First-principles data

PbSnSeTe in P4mm | rSCAN (remark: doubtful: it includes the strain energy of another functional's geometry) | formation energy -0.44 eV per atom
CO2-III, +2.4% strain along the [100] axis, no transverse cell relaxation | r²SCAN+D3(BJ) | mean electron effective mass 0.71 electron masses
CoAg in R-3m, +0.8% isotropic strain within the (0001) plane | r²SCAN | mean in-plane stress, positive in tension 2.626 GPa
RbInAsH in P63mc | MACE-MPA-0+D3(BJ) (machine-learned potential) | shear modulus (Hill average) 16.80 GPa | Young's modulus (Hill average) 42.38 GPa | elastic constant C11 59.95 GPa | elastic constant C12 26.21 GPa | elastic constant C13 17.90 GPa | elastic constant C33 35.42 GPa
TiAl5TaRe2 in Cm | optPBE-vdW (remark: doubtful: it includes the strain energy of another functional's geometry) | formation energy -0.24 eV per atom
Mo2RhCo in P4/mmm | v2-sregTM | density of states within about 0.2 eV of the Fermi level 0.560 states/eV per atom | mean Fermi velocity 5.941 10⁵ m/s
SbSeI in P63mc | DSH | calculated smallest direct gap 1.835 eV
YAu4Ag2 in I4/mmm | PBEsol | density of states within about 0.2 eV of the Fermi level 0.536 states/eV per atom
LuAlTa2O8 in P2 | MACE-MPA-0 (machine-learned potential) | formation energy -3.25 eV per atom
SbCr2AlO6 in R3 | MACE-MPA-0+D3(BJ) (machine-learned potential) | lowest optical phonon at the zone centre (negative if imaginary) 103.2 cm⁻¹
La8W2Te4SeS in C2/m, on the lattice of La8Sb2Te4SeS | PBEsol | density of states within about 0.4 eV of the Fermi level 0.869 states/eV per atom | shear modulus (Hill average) 24.51 GPa | Young's modulus (Hill average) 63.27 GPa | Poisson's ratio (Hill average) 0.291 | longitudinal speed of sound in a polycrystal 3.448 km/s | transverse speed of sound in a polycrystal 1.873 km/s
Zr4PbC2Se in P-6m2 | r²SCAN | density 7.956 g/cm³ | mean distance to the nearest neighbour 2.491 Å | lattice constant a 3.445 Å | lattice constant c 13.71 Å | mean distance from the Pb site to its 12 nearest neighbours 3.313 Å
CIN in R3m, under 2 GPa pressure | MN15-L | hole mass (harmonic mean over directions) 2.113 m_e
Ag2CdGeS3Te in Pm | HSE06 | calculated band gap 1.08 eV
TaRu3 in Pm-3m, keeping the VRu3 lattice | r²SCAN | bulk modulus 414 GPa
C4H8N3O4As in P1 | PBEsol+D3(BJ) (remark: doubtful) | mean electron effective mass 5.21 electron masses